First-principles data

C diffusing interstitially in CuAl2 [I4/mcm] was studied in r2SCAN+rVV10 on rescaled r2SCAN geometries (remark: not checked against measurements), where its [001] migration barrier ΔE_mig without zero-point vibrational energy (ZPVE) equals 0.86 eV and its ZPE-corrected migration barrier in the [001] direction (ZPE from r2SCAN) equals 0.83 eV.
One NH3 molecule in a-SiO2 after densification was studied in transition-state theory on r2SCAN+rVV10 (remark: not checked against measurements; the glass is a bond-switching model; may hold only below about 10^5 Pa; uncertain by an order of magnitude or more; a real film may be far more permeable; in some cells a lower path may be missing, or one of the path's saddles is unconfirmed, so the barrier may be too low), where its base-10 logarithm of the dilute-gas permeability P in mol/(m s Pa) at 25 °C, median across 5 cells equals -34.4.
Within PBEsol ΔSCF on r2SCAN geometries, a Ga self-interstitial in InGaZnO4 [P2/m] (Ga and Zn ordered in rows, charge +1, on the In site with 6 O at 2.15 to 2.21 Å, atom: Ga with 4 O at 1.91 to 1.99 Å and 1 In at 2.39 Å, part of the defect) (remark: such values missed their lab check, which had only other elements; metastable, as the same atoms form a lower defect) is found to have a Ga 2p XPS chemical shift relative to the defect-free host of 0.02 eV.
electron-impact cracking of GaF(NH2) gas to Ga(NH2)⁺ + F + 2e⁻ was studied in B2GP-PLYP-D3(BJ)//ωB97X-D3(BJ) (remark: not checked against measurements), where its minimum energy thermochemically required for the reaction at 0 K equals 12.03 eV.
Within rev-vdW-DF2, the reaction 2 Ni(CH2CHCH2)Cp(g) + SiCl4(g) + 8/5 H2(g) → Ni2Si(s) + 16/5 CpH(g) + 4 HCl(g) (remark: this method missed its lab check, putting depositions too far uphill) is found to have an electronic energy of reaction of 0.91 eV, a free energy change of the reaction at 200 °C, 1 bar of each gas of -1.06 eV, a free energy change of the reaction at 300 °C, 1 bar of each gas of -1.44 eV and a free energy change of the reaction at 400 °C, 1 bar of each gas of -1.82 eV.
Within r²SCAN, a Ta atom (bonded to 1 O at 2.04 Å and 5 N at 2.22 to 2.28 Å; in the electrode's outer plane) in a stack of TaN(001)/a-Al2O3/TaN(001) (+4.8 O/nm²) (remark: one small model of the interface; the stack has a lower, rebuilt form) is found to have a net atomic charge of Ta from Bader analysis of the ground state of 2.02 e.
Within r²SCAN, Zn,W-codoped polar orthorhombic ZrO2 (Pca2₁) with 3.12% Zn and 3.12% W on the cation sites (fully relaxed Zr30ZnWO64 supercell, one special quasi-random structure) (remark: not checked against measurements) is found to have a bulk modulus K (VRH) of 183 GPa and a VRH shear modulus of 98 GPa.
Within PBE0-D3(BJ), the gas-phase reaction YCl2(NEt2) → YCl2 + NEt2 (remark: not checked against measurements) is found to have a bond dissociation enthalpy, ΔH_298 of 356.7 kJ/mol and a reaction entropy at a temperature of 298 K and a pressure of 1 bar of 177 J/(mol K).
Within r2SCAN + Boltzmann transport with a constant relaxation time, Hf3P2 [Pnma] (r²SCAN geometry, b < c < a setting) (remark: this method missed its lab check on Hall coefficients for a constant mean free path) is found to have an ordinary R_H (B ∥ a, B → 0, 295 K) of -11.2 ×10⁻¹⁰ m³/C, a low-field ordinary Hall constant at 295 K for a field applied along the b direction (positive if hole-like) of -31.8 ×10⁻¹⁰ m³/C, an ordinary weak-field Hall coefficient at 295 K with the field along the c axis (negative for electron-like carriers) of -0.084 ×10⁻¹⁰ m³/C and a directionally averaged low-field Hall coefficient R_0 at T = 295 K of -14.4 ×10⁻¹⁰ m³/C.
WO2Cl* dissociation to WOCl* + O* at the (110) surface of tungsten was studied in RPBE//rev-vdW-DF2 (remark: this method puts whole depositions too far uphill), where its reaction energy with each species adsorbed separately equals -0.78 eV.
Within r2SCAN with semicore states, an In atom (bonded to 6 O at 2.08 to 2.37 Å) (the lower in coupling of 2 such) in amorphous In-Ga oxide (In:Ga = 3:1) (defect-free, quenched sample 3) (remark: such values missed their lab check, which had only other elements; a learned potential made the glass; the sign means little, as η is near 1) is found to have a C_Q (e²qQ/h) of ¹¹⁵In of 159 MHz.
Within RPBE, an isolated Ti adatom on clean β-Mo2N(001) (prior to any reaction with the substrate) (remark: the same calculation in r2SCAN+rVV10 missed its lab check) is found to have an energy gain on adsorption of an isolated atom, E(slab) + E(free atom) − E(adatom/slab) of 3.84 eV.
One Ne atom in amorphous Si2N2O (at one cell's lowest site, centred 2.73 Å from the nearest atom of the undisturbed glass, closest contact Ne to N 2.76 Å, at rest) was studied in r2SCAN+rVV10 (remark: a learned potential made the glass), where its Ne Bader charge equals -0.03 e, its Δr_max of the host atoms equals 0.04 Å and its E_strain (glass) equals 0.00 eV.
Within r²SCAN, Al,Nb-codoped polar orthorhombic HfO2 (Pca2₁) with 6.25% Al and 6.25% Nb on the cation sites (fully relaxed at zero stress, one Hf28Al2Nb2O64 special quasirandom structure, uniform switching path that exchanges the polar and spacer layers) (remark: the same calculation in r2SCAN+rVV10 missed its lab check; real films switch at far lower fields) is found to have an intrinsic E_c from the steepest slope of the path (forward) of 14.7 MV/cm and a backward intrinsic coercive field (maximum-slope estimate from the switching path) of 15.3 MV/cm.
Within GGA-PBEsol, (Mg, Zr) co-doped layered hexagonal GaN with 25% Mg and 25% Zr on the cation sites, layers held flat (fully relaxed Ga24Mg12Zr12N48 supercell, one special quasi-random structure) (remark: not checked against measurements) is found to have a relative energy with respect to the wurtzite phase of 102.3 meV per formula unit.
An F atom (bonded to 3 Ru of the surface; one of 2 alike) of the adsorbed product of the step WF5* → WF4* + F* (earlier: WF6 dissociates at its bond to F) on bare Ru(0001) slab (adsorption density 0.99 nm⁻²) was studied in PBEsol ΔSCF on r2SCAN+rVV10 geometries (remark: not checked against measurements; the product may have lower forms), where its F 1s binding energy plus the adsorbate-free surface's work function minus the 1s binding energy of F bonded to W in gaseous WF6 equals -4.88 eV.